At the ωB97M-V//PBE0-D3(BJ) level, the gas-phase reaction AsH2Ph → AsH + C6H6 (remark: not checked against measurements) shows a reaction enthalpy at 298 K of 120.0 kJ/mol, a Gibbs energy of reaction at 298 K and 1 bar of 83 kJ/mol, a Gibbs energy of reaction at 500 K and 1 bar of 57 kJ/mol and a Gibbs energy of reaction at 700 K and 1 bar of 32 kJ/mol.

According to PBE0-D3(BJ), the gas-phase reaction MoHBr3 → MoBr2 + HBr (remark: not checked against measurements) has a reaction enthalpy at 298 K of 195.9 kJ/mol and a reaction entropy at 298 K and 1 bar of 151 J/(mol K).

According to r2SCAN-D4//PBE0-D3(BJ), the gas-phase reaction Ta(NtBu)(NEt2)3 + NH3 → Ta(NtBu)(NH2)(NEt2)2 + HNEt2 (remark: not checked against measurements) has a reaction enthalpy at 298 K of 3.4 kJ/mol.

At the CCSD(T)//PBE0-D3(BJ) level, the gas-phase reaction BH2(vinyl) → BH3 + C2H2 (remark: not checked against measurements) shows a reaction enthalpy at 298 K of 198.3 kJ/mol.

According to PW6B95-D3(BJ)//ωB97X-D3(BJ), MoF5 + SiH2Cl2 → MoClF4 + SiH2ClF (gas-phase ligand exchange) (remark: not checked against measurements) has a reaction enthalpy at 298 K of -50.5 kJ/mol.

According to r2SCAN+rVV10//PBE0-D3(BJ), the gas-phase reaction IrCp(CO)2 → Ir(CO)2 + Cp (remark: not checked against measurements; spin-orbit coupling is treated only roughly) has a reaction enthalpy at 298 K of 392.6 kJ/mol.

According to ωB97M-V//ωB97X-D3(BJ), Al(CH3)2Cl + SiH2Cl2 → Al(CH3)Cl2 + SiH2ClCH3 (gas-phase ligand exchange) (remark: not checked against measurements) has a reaction enthalpy at 298 K of -68.7 kJ/mol, a Gibbs energy of reaction at 100 °C and 1 bar of -68.2 kJ/mol, a Gibbs energy of reaction at 200 °C and 1 bar of -68.3 kJ/mol, a Gibbs energy of reaction at 300 °C and 1 bar of -68.5 kJ/mol and a Gibbs energy of reaction at 400 °C and 1 bar of -68.8 kJ/mol.

At the CCSD(T)//PBE0-D3(BJ) level, the gas-phase reaction Rh(Me-amd)(C2H4)2 + H2 → RhH(C2H4)2 + HMe-amd (Me-amd: N,N'-dimethylacetamidinato) (remark: not checked against measurements) shows a reaction enthalpy at 298 K of 105.6 kJ/mol.

At the r2SCAN-D4//ωB97X-D3(BJ) level, the gas-phase reaction HN(CH3)2 + Si(OCH3)(OSiH3)3 → CH3OH + Si(OSiH3)3(N(CH3)2) (second reactant: a molecular model of a methoxy group; surface modeled: silica) (remark: not checked against measurements) shows a reaction enthalpy at 298 K of 46.9 kJ/mol.

According to ωB97M-V//PBE0-D3(BJ), the gas-phase reaction Li(NMe2) → LiH + MeN=CH2 (remark: not checked against measurements) has a reaction enthalpy at 298 K of 140.5 kJ/mol, a Gibbs energy of reaction at 298 K and 1 bar of 99 kJ/mol, a Gibbs energy of reaction at 500 K and 1 bar of 71 kJ/mol and a Gibbs energy of reaction at 700 K and 1 bar of 42 kJ/mol.

According to ωB97M(2)//PBE0-D3(BJ), the gas-phase reaction Si(iBu)F3 → SiHF3 + Me2C=CH2 (remark: not checked against measurements) has a reaction enthalpy at 298 K of 123.9 kJ/mol.

At the RPBE//PBE0-D3(BJ) level, the gas-phase reaction SiI4 → SiI2 + I2 (remark: not checked against measurements) shows a reaction enthalpy at 298 K of 220.3 kJ/mol.

At the r2SCAN+rVV10//PBE0-D3(BJ) level, the gas-phase reaction SiCl3OH → SiCl3O + H (remark: not checked against measurements) shows a reaction enthalpy at 298 K of 492.0 kJ/mol.

According to ωB97M-V//PBE0-D3(BJ), the gas-phase reaction PH2Br → PH + HBr (remark: not checked against measurements) has a reaction enthalpy at 298 K of 236.7 kJ/mol, a Gibbs energy of reaction at 298 K and 1 bar of 199 kJ/mol, a Gibbs energy of reaction at 500 K and 1 bar of 173 kJ/mol and a Gibbs energy of reaction at 700 K and 1 bar of 146 kJ/mol.

According to ωB97M-V//PBE0-D3(BJ), the gas-phase reaction RuI3 + NH3 → RuI2(NH2) + HI (remark: not checked against measurements) has a reaction enthalpy at 298 K of 67.6 kJ/mol, a Gibbs energy of reaction at 298 K and 1 bar of 71 kJ/mol, a Gibbs energy of reaction at 500 K and 1 bar of 72 kJ/mol and a Gibbs energy of reaction at 700 K and 1 bar of 71 kJ/mol.

At the r2SCAN-D4//PBE0-D3(BJ) level, the gas-phase reaction SiMe3(OMe) + NH3 → SiMe3(NH2) + MeOH (remark: not checked against measurements) shows a reaction enthalpy at 298 K of 52.0 kJ/mol.

According to ωB97M(2)//PBE0-D3(BJ), the gas-phase reaction ZrCl3(NHtBu) → ZrCl3(NH2) + Me2C=CH2 (remark: not checked against measurements) has a reaction enthalpy at 298 K of 83.5 kJ/mol.

At the ωB97M(2)//PBE0-D3(BJ) level, the gas-phase reaction In(OiPr) → InH + Me2CO (remark: not checked against measurements) shows a reaction enthalpy at 298 K of 153.6 kJ/mol.

According to PBE0-D3(BJ)//ωB97X-D3(BJ), the gas-phase oxidative addition Rh(C2H4)Cp + Si2H6 → Rh(C2H4)(SiH3)2Cp (remark: the same calculation in ωB97M-V missed its lab check on transition metals' reaction enthalpies) has a reaction enthalpy at 298 K of -224.4 kJ/mol.

According to CCSD(T)//ωB97X-D3(BJ), the gas-phase protolysis RhCp(CO)2 + CH3OH → Rh(CH3O)(CO)2 + CpH (remark: the same calculation in ωB97M-V missed its lab check on transition metals' reaction enthalpies) has a reaction enthalpy at 298 K of 188.9 kJ/mol.

According to r2SCAN-D4//ωB97X-D3(BJ), the gas-phase ligand exchange GeH4 + SiH3N(CH3)2 → GeH3N(CH3)2 + SiH4 (remark: not checked against measurements) has a reaction enthalpy at 298 K of 45.7 kJ/mol.

According to r2SCAN-D4//ωB97X-D3(BJ), the gas-phase reaction MoCl5 + Si(NH2)4 → Mo(NH2)Cl4 + SiCl(NH2)3 (second reactant: a molecular model of an amino group; surface modeled: silicon nitride) (remark: not checked against measurements) has a reaction enthalpy at 298 K of -62.4 kJ/mol.

At the RPBE//PBE0-D3(BJ) level, the gas-phase reaction Zn(iPr-amd)(C2H5) → Zn(iPr-amd) + C2H5 (iPr-amd: N,N'-diisopropylacetamidinate) (remark: not checked against measurements) shows a reaction enthalpy at 298 K of 242.1 kJ/mol.

According to r2SCAN-D4//PBE0-D3(BJ), the gas-phase reaction WOI2 → WI2 + O (remark: not checked against measurements) has a reaction enthalpy at 298 K of 744.5 kJ/mol.